PBEsol, quasi-harmonic to first order predicts that YAlSi (P-6m2) has a thermal expansion along a at 300 K by PBEsol of 7.3 10⁻⁶/K, a thermal expansion along b at 300 K by PBEsol of 7.3 10⁻⁶/K and a thermal expansion along c at 300 K by PBEsol of 19.3 10⁻⁶/K.